Computed values

Formula & Space group & Case & Functional & Result \\
\hline
Sc$_{6}$TeO$_{4}$ & C2/m & - & GGA-PBEsol & elastic Debye temperature 422.8 K \\
MnIrO$_{4}$ (manganese iridium oxide) & C2/m & - & PBEsol+DMFT & largest lasting moment of a d shell in the paramagnet 3.057 μB; largest instantaneous moment of a d shell 3.251 μB \\
PdPtSe$_{4}$ (palladium platinum selenide) & Pca2$_{1}$ & - & GGA-PBEsol & density of states within about 0.4 eV of the Fermi level 0.583 states/eV per atom \\
Fr$_{2}$TiH$_{6}$ (francium titanium hydride) & P$\bar{3}$m1 & - & PET-MAD-S 1.6+D3(BJ) (machine-learned potential) & volume 19.0 Å³ per atom \\
RaPb$_{2}$P$_{2}$ (radium lead phosphide) & P$\bar{3}$m1 & - & PET-MAD-S 1.6 (machine-learned potential) & elastic constant C11 47.77 GPa; elastic constant C12 50.46 GPa; elastic constant C13 20.12 GPa; elastic constant C33 42.82 GPa; elastic constant C44 20.91 GPa \\
Na$_{2}$SrSe$_{2}$ (sodium strontium selenide) & P$\bar{3}$m1 & (11$\bar{2}$0) in-plane biaxial strain of +2% & GGA-PBEsol & hole mass (harmonic mean over directions) 0.594 m_e; energy relative to the unstrained cell 3.375 meV/atom; mean in-plane stress, positive in tension 1.141 GPa \\
Ta-Pt-Pd compound Ta$_{4}$Pt$_{5}$Pd & P4/mmm & uniaxial strain ε = +4.5% along [100] & PBEsol+SOC & density of states within about 0.2 eV of the Fermi level 0.755 states/eV per atom; uniaxial stress, positive in tension 10.38 GPa \\
In$_{3}$Ag$_{2}$Co$_{2}$Sb$_{3}$ (indium silver cobalt antimonide) & P3m1 & - & PET-OMat-S (machine-learned potential) & volume 22.0 Å³ per atom \\